Calculated properties

compound & space group & theory & result \\
\hline
Ni2PtIn & I4/mmm, no. 139 & r2SCAN & Ni-3d N(EF) per eV per Ni atom 0.88; Pt-5d N(EF) per eV per Pt atom 0.64; In-5s N(EF) per eV per In atom 0.032; In-5p N(EF) per eV per In atom 0.20 \\
LaAg5Ga2 & Immm, no. 71 & r2SCAN & La-5d N(EF) per eV per La atom 0.81; La-4f N(EF) per eV per La atom 0.10; Ag-4d N(EF) per eV per Ag atom 0.059; Ga-4s N(EF) per eV per Ga atom 0.050; Ga-4p N(EF) per eV per Ga atom 0.61 \\
Ba2Pt2Ag & Immm, no. 71 & r2SCAN & Ba-5d N(EF) per eV per Ba atom 0.31; Pt-5d N(EF) per eV per Pt atom 0.17; Ag-4d N(EF) per eV per Ag atom 0.037 \\
Cu3CoCr8Se16 & P-4m2, no. 115 & r2SCAN & Cu-3d N(EF) per eV per Cu atom 0.36; Co-3d N(EF) per eV per Co atom 0.80; Cr-3d N(EF) per eV per Cr atom 0.20; Se-4p N(EF) per eV per Se atom 0.38 \\
TaRh2Au & Pmmn, no. 59 & r2SCAN & Ta-5d N(EF) per eV per Ta atom 0.58; Rh-4d N(EF) per eV per Rh atom 0.52; Au-5d N(EF) per eV per Au atom 0.15 \\
Y5Fe2Ag & I4/mcm, no. 140 & r2SCAN & Y-4d N(EF) per eV per Y atom 0.77; Fe-3d N(EF) per eV per Fe atom 0.44; Ag-4d N(EF) per eV per Ag atom 0.038 \\
La2Pd6Sb3 & P-62m & r2SCAN & La-5d N(EF) per eV per La atom 0.46; La-4f N(EF) per eV per La atom 0.058; Pd-4d N(EF) per eV per Pd atom 0.22; Sb-5s N(EF) per eV per Sb atom 0.025; Sb-5p N(EF) per eV per Sb atom 0.30 \\
Ce3Pt5Si & Imma, no. 74 & r2SCAN & Ce-5d N(EF) per eV per Ce atom 0.52; Ce-4f N(EF) per eV per Ce atom 2.02; Pt-5d N(EF) per eV per Pt atom 0.19; Si-3p N(EF) per eV per Si atom 0.29 \\
Y6Co2Sn & Immm, no. 71 & r2SCAN & Y-4d N(EF) per eV per Y atom 0.51; Co-3d N(EF) per eV per Co atom 0.48; Sn-5s N(EF) per eV per Sn atom 0.013; Sn-5p N(EF) per eV per Sn atom 0.12 \\
Pt5TlAs & P4/mmm, no. 123 & r2SCAN & Pt-5d N(EF) per eV per Pt atom 0.15; Tl-6s N(EF) per eV per Tl atom 0.046; Tl-6p N(EF) per eV per Tl atom 0.11; As-4s N(EF) per eV per As atom 0.034; As-4p N(EF) per eV per As atom 0.085 \\
TaNiSi & P21/m & r2SCAN & Ta-5d N(EF) per eV per Ta atom 0.87; Ni-3d N(EF) per eV per Ni atom 0.58; Si-3p N(EF) per eV per Si atom 0.14 \\
Ti2SbN & P63/mmc & r2SCAN & Ti-3d N(EF) per eV per Ti atom 0.70; Sb-5s N(EF) per eV per Sb atom 0.015; Sb-5p N(EF) per eV per Sb atom 0.31; N-2p N(EF) per eV per N atom 0.071 \\
LiTl3U2Se6 & C2/m, no. 12 & r²SCAN+rVV10 & Tl-6s N(EF) per eV per Tl atom 0.002; Tl-6p N(EF) per eV per Tl atom 0.012; U-6d N(EF) per eV per U atom 0.062; U-5f N(EF) per eV per U atom 0.91; Se-4p N(EF) per eV per Se atom 0.039 \\
SrCa2Ag2 & I4/mmm, no. 139 & r2SCAN & Sr-4d N(EF) per eV per Sr atom 0.53; Ca-3d N(EF) per eV per Ca atom 0.56; Ag-4d N(EF) per eV per Ag atom 0.030 \\
Ti2Pd9Cu & P4/mmm, no. 123 & r2SCAN & Ti-3d N(EF) per eV per Ti atom 0.45; Pd-4d N(EF) per eV per Pd atom 0.52; Cu-3d N(EF) per eV per Cu atom 0.25 \\
Ni2Pd5Cu & I4/mmm, no. 139 & r2SCAN & Ni-3d N(EF) per eV per Ni atom 1.04; Pd-4d N(EF) per eV per Pd atom 0.51; Cu-3d N(EF) per eV per Cu atom 0.22 \\
Ta6RhSn & Pm-3 & r2SCAN & Ta-5d N(EF) per eV per Ta atom 1.05; Rh-4d N(EF) per eV per Rh atom 0.59; Sn-5s N(EF) per eV per Sn atom 0.044; Sn-5p N(EF) per eV per Sn atom 0.22 \\
HfTiIr6 & P4/mmm, no. 123 & r2SCAN & Hf-5d N(EF) per eV per Hf atom 0.27; Ti-3d N(EF) per eV per Ti atom 0.48; Ir-5d N(EF) per eV per Ir atom 0.69 \\
BaAu3Ga & I4mm, no. 107 & r2SCAN & Ba-5d N(EF) per eV per Ba atom 0.48; Au-5d N(EF) per eV per Au atom 0.066; Ga-4s N(EF) per eV per Ga atom 0.10; Ga-4p N(EF) per eV per Ga atom 0.66 \\
NbVMo14 & Cmmm, no. 65 & r2SCAN & Nb-4d N(EF) per eV per Nb atom 0.30; V-3d N(EF) per eV per V atom 0.57; Mo-4d N(EF) per eV per Mo atom 0.42 \\
Ho2Ni2In & P4/mbm & r2SCAN & Ho-5d N(EF) per eV per Ho atom 0.53; Ni-3d N(EF) per eV per Ni atom 0.41; In-5s N(EF) per eV per In atom 0.031; In-5p N(EF) per eV per In atom 0.59 \\
ZrPdCuIn & F-43m, no. 216 & r2SCAN & Zr-4d N(EF) per eV per Zr atom 0.79; Pd-4d N(EF) per eV per Pd atom 0.15; Cu-3d N(EF) per eV per Cu atom 0.14; In-5s N(EF) per eV per In atom 0.013; In-5p N(EF) per eV per In atom 0.26 \\
ZrCr2 & Cmcm & r2SCAN & Zr-4d N(EF) per eV per Zr atom 0.67; Cr-3d N(EF) per eV per Cr atom 0.59 \\
Ca6PdBi2 & P-62m, no. 189 & r²SCAN+rVV10 & Ca-3d N(EF) per eV per Ca atom 0.33; Pd-4d N(EF) per eV per Pd atom 0.047; Bi-6s N(EF) per eV per Bi atom 0.006; Bi-6p N(EF) per eV per Bi atom 0.16 \\
La3SnC & P-1, no. 2 & r2SCAN & La-5d N(EF) per eV per La atom 0.80; La-4f N(EF) per eV per La atom 0.088; Sn-5s N(EF) per eV per Sn atom 0.011; Sn-5p N(EF) per eV per Sn atom 0.23; C-2p N(EF) per eV per C atom 0.10 \\
Y3Co7Al2 & R-3m & r2SCAN & Y-4d N(EF) per eV per Y atom 0.43; Co-3d N(EF) per eV per Co atom 0.69; Al-3p N(EF) per eV per Al atom 0.23 \\
Pd4Zn3Al2 & C2/m, no. 12 & r2SCAN & Pd-4d N(EF) per eV per Pd atom 0.17; Zn-3d N(EF) per eV per Zn atom 0.008; Al-3p N(EF) per eV per Al atom 0.42 \\
Pd2Te2Se & P2_1/m, no. 11 & r2SCAN & Pd-4d N(EF) per eV per Pd atom 0.34; Te-5s N(EF) per eV per Te atom 0.033; Te-5p N(EF) per eV per Te atom 0.56; Se-4p N(EF) per eV per Se atom 0.39 \\
Pt3Sb2 & Ibam, no. 72 & r2SCAN & Pt-5d N(EF) per eV per Pt atom 0.19; Sb-5s N(EF) per eV per Sb atom 0.043; Sb-5p N(EF) per eV per Sb atom 0.23 \\
CaRh2Ge2 & I4/mmm & r2SCAN & Ca-3d N(EF) per eV per Ca atom 0.19; Rh-4d N(EF) per eV per Rh atom 0.28; Ge-4s N(EF) per eV per Ge atom 0.033; Ge-4p N(EF) per eV per Ge atom 0.21 \\
Mg3Au2Zn2 & Cmmm, no. 65 & r2SCAN & Au-5d N(EF) per eV per Au atom 0.056; Zn-3d N(EF) per eV per Zn atom 0.005 \\
TmMn2 & P6_3/mmc, no. 194 & r2SCAN & Tm-5d N(EF) per eV per Tm atom 0.70; Mn-3d N(EF) per eV per Mn atom 0.52 \\